{"formula": "hydroxylated monoclinic HfO2(-111) surface (2.3 terminal OH/nm², 2.3 bridging OH/nm²)", "case": "O atom (in C5O5W; bonded to C, and to Hf of the surface; one of 2 alike) of the adsorbed product of the step W(CO)6 → W(CO)5* + CO, surface coverage 0.76 nm⁻²", "xc": "r2SCAN on r2SCAN+rVV10 geometries", "remark": "the product may have lower forms", "Bader charge of O (ground state) [e]": -1.22, "Bader charge of O (with the core hole, counting its charge) [e]": -0.75, "adsorbate's gain of Bader electrons with the core hole (which overstates the charge transfer)": 0.15}
{"formula": "wurtzite ZnO", "sg": "P63mc", "case": "Ag on Zn's site next to interstitial Li, charge 0", "xc": "r2SCAN", "Bader charge of O (mean over 2 atoms 1.8 Å from the defect's centre) [e]": -1.30, "Bader charge of O (mean over 2 atoms 2.9 Å from the defect's centre, the lower in value of 2 sorts there) [e]": -1.25, "Bader charge of O (one atom 2.9 Å from the defect's centre, the higher in value of 2 sorts there) [e]": -1.22, "Bader charge of Zn (mean over 4 atoms 2.9 Å from the defect's centre) [e]": 1.25, "Bader charge of O (one atom 3.0 Å from the defect's centre) [e]": -1.32, "Bader charge of Zn (one atom 3.9 Å from the defect's centre) [e]": 1.25}
{"formula": "bare Ru(0001) surface", "case": "O atom (bonded to P, and to Ru of the surface) of intact adsorbed BuPO3H2, surface coverage 0.63 nm⁻²", "xc": "r2SCAN on r2SCAN+rVV10 geometries", "Bader charge of O (ground state) [e]": -1.45, "Bader charge of O (with the core hole, counting its charge) [e]": -0.87, "adsorbate's gain of Bader electrons with the core hole (which overstates the charge transfer)": 0.36}
{"formula": "clean (100) facet of the cubic polymorph of TaN (distorted structure)", "case": "O atom (in OS; bonded to S, and to Ta of the surface) of reacted SOCl2 (split into OS (on Ta) and 2 × Cl (on Ta)), surface coverage 0.65 nm⁻²", "xc": "r2SCAN on r2SCAN+rVV10 geometries", "remark": "the thin slab distorts; the surface is metastable, as it has a lower form; other products may be lower", "Bader charge of O (ground state) [e]": -1.09, "Bader charge of O (with the core hole, counting its charge) [e]": -0.71, "adsorbate's gain of Bader electrons with the core hole (which overstates the charge transfer)": 0.75}
{"formula": "surface-hydroxylated bixbyite-structured In2O3(111) bearing 3.4 bridge-bonded OH per nm²", "case": "surface O atom (bonded to In, and to Sn of the adsorbate; accepting an H bond from O; 0.7 Å above the adsorbate-free surface's top heavy atom) beside the adsorbed product of the step O-Sn(NMe2)3* + H2O → O-Sn(NMe2)2(OH)* + HNMe2 (earlier: Sn(NMe2)4 binds at O-H and loses NMe2 as HNMe2), surface coverage 0.56 nm⁻²", "xc": "r2SCAN on r2SCAN+rVV10 geometries", "remark": "the product may have lower forms", "Bader charge of O (ground state) [e]": -1.25, "Bader charge of O (with the core hole, counting its charge) [e]": -0.77}
{"formula": "HfZrO4 (HZO)", "sg": "Pc, No. 7", "case": "Al–Y defect pair (AlZr–YZr), defect with net charge 0 in the polar orthorhombic polymorph, (001) planes occupied alternately by hafnium and zirconium", "xc": "r2SCAN", "Bader charge of O (one atom 2.9 Å from the defect's centre, the higher in value of 2 sorts there) [e]": -1.34, "Bader charge of O (one atom 3.2 Å from the defect's centre) [e]": -1.33, "Bader charge of O (one atom 3.6 Å from the defect's centre) [e]": -1.45, "Bader charge of O (mean over 2 atoms 4.0 Å from the defect's centre) [e]": -1.35, "Bader charge of O (one atom 4.3 Å from the defect's centre) [e]": -1.29, "Bader charge of Hf (one atom 4.6 Å from the defect's centre) [e]": 2.65}
{"formula": "additional O atom in a-Ru80P20", "case": "single cell, lowest-energy site, Ru neighbors at 1.99, 2.02, 2.03 and 2.08 Å", "xc": "r2SCAN", "remark": "a learned potential made the glass", "Bader charge of O [e]": -0.97, "rough partial volume of O [Å³]": 7.2, "largest displacement of a host atom (one of Ru) [Å]": 0.53}
{"formula": "hydroxylated α-Al2O3(0001), with 15.3 bridging OH per nm²", "case": "surface O atom (bonded to H and 2 Al, and to Al of the adsorbate; 0.1 Å above the adsorbate-free surface's top heavy atom) beside the adsorbed product of the step O-AlMe(OiPr)* + H2O → O-Al(OH)(OiPr)* + CH4 (earlier: AlMe2(OiPr) monomer binds at O-H and loses Me as CH4), coverage 0.73 per nm²", "xc": "r2SCAN on r2SCAN+rVV10 geometries", "remark": "the product may have lower forms", "Bader charge of O (ground state) [e]": -1.49, "Bader charge of O (with the core hole, counting its charge) [e]": -0.94}
{"formula": "α-cristobalite SiO2(101) surface with 2.4 OSi(CH3)3 and 2.4 OH groups per nm²", "case": "surface O atom (bonded to H and Si, and to Sn of the adsorbate; 3.3 Å below the adsorbate-free surface's top heavy atom) beside intact adsorbed SnCl4, surface coverage 0.61 nm⁻²", "xc": "r2SCAN on r2SCAN+rVV10 geometries", "remark": "one of several forms of this termination", "Bader charge of O (ground state) [e]": -1.47, "Bader charge of O (with the core hole, counting its charge) [e]": -1.05}
{"formula": "bare m-ZrO2(-111) surface", "case": "O atom (bonded to C and Si, and to Zr of the surface) of intact adsorbed SiMe3(OMe), surface coverage 0.75 nm⁻²", "xc": "r2SCAN on r2SCAN+rVV10 geometries", "remark": "at best metastable, as a reacted form is lower", "Bader charge of O (ground state) [e]": -1.39, "Bader charge of O (with the core hole, counting its charge) [e]": -0.81, "adsorbate's gain of Bader electrons with the core hole (which overstates the charge transfer)": 0.12}
{"formula": "hydroxylated hexagonal La2O3(0001), with 10.0 OH per nm²", "case": "surface O atom (bonded to H and 2 La, and to Ti of the adsorbate; 0.1 Å above the adsorbate-free surface's top heavy atom) beside the adsorbed product of the step O-Ti(NMe2)3* + H2O → O-Ti(NMe2)2(OH)* + HNMe2 (earlier: Ti(NMe2)4 binds at O-H and loses NMe2 as HNMe2), coverage 0.83 per nm²", "xc": "r2SCAN on r2SCAN+rVV10 geometries", "remark": "one of several forms of this termination; the surface is metastable, as it has a lower form; the product may have lower forms; a little less sure, as it converged slowly", "Bader charge of O (with the core hole, counting its charge) [e]": -0.84}
{"formula": "zircon-type ZrSiO4", "case": "Y–vacancy defect pair (YZr–VO), in the q = -1 charge state", "xc": "r2SCAN", "remark": "the vacancy's electrons may be shared out unevenly", "Bader charge of O (mean over 2 atoms 3.2 Å from the defect's centre) [e]": -1.50, "Bader charge of O (mean over 2 atoms 3.3 Å from the defect's centre) [e]": -1.49, "Bader charge of O (mean over 3 atoms 3.4 Å from the defect's centre) [e]": -1.48}